First-principles data

## CsCl-type CsI (Pm-3m), at 8 GPa
SCAN results
remark: doubtful
hole effective mass (harmonic mean over directions): 0.615 m_0

## scheelite HfGeO4
GLLB-SC results
remark: doubtful
hole effective mass (harmonic mean over directions): 1.775 m_0

## ordered Mo0.5W0.5Te2 (C2/m, No. 12)
rev-vdW-DF2 results
remark: doubtful
hole effective mass (harmonic mean over directions): 1.510 m_0

## ordered InTe0.25Se0.25S0.5 (P3m1, No. 156)
PBE+D3(BJ) results
remark: doubtful: the gap is so narrow that the bands may be inverted
hole effective mass (harmonic mean over directions): 0.447 m_0

## CsAu3O2 (cesium gold oxide) (P-3m1, No. 164), lattice parameters set to CsAg3O2 values
GGA-PBEsol results
hole effective mass (harmonic mean over directions): 0.458 m_0

## Ge6STe5 (P1, No. 1), biaxially strained by +1.5% in the (001) plane, cell otherwise fixed
GGA-PBEsol results
hole effective mass (harmonic mean over directions): 0.187 m_0

## LiNbS3 (lithium niobium sulfide) (R3c, No. 161)
GGA-PBE results
hole effective mass (harmonic mean over directions): 0.778 m_0

## ordered AlAs0.5Sb0.5 (Pmn21, No. 31), under uniaxial strain of -1.5% in the [010] direction
PBE+D3(BJ) results
hole effective mass (harmonic mean over directions): 0.328 m_0

## SiCN2H5BrCl2 (Pmm2, No. 25), under an applied pressure of 1 GPa
LDA results
hole effective mass (harmonic mean over directions): 0.186 m_0

## Ge5SiN8 (Pm)
GGA-PBE results
remark: doubtful
hole effective mass (harmonic mean over directions): 7.180 m_0

## Al3P2As (P3m1, No. 156)
GGA-PBE results
hole effective mass (harmonic mean over directions): 0.308 m_0
isotropic shear modulus μ (Hill approximation): 44.34 GPa
isotropic Young's modulus in the Voigt–Reuss–Hill (VRH) scheme: 111.7 GPa
elastic constant C11: 144.7 GPa
elastic constant C12: 48.11 GPa

## Pt3ZnO6 (platinum zinc oxide) (Cmmm, No. 65), under uniaxial strain of +1% in the [100] direction
r²SCAN results
remark: doubtful
hole effective mass (harmonic mean over directions): 0.869 m_0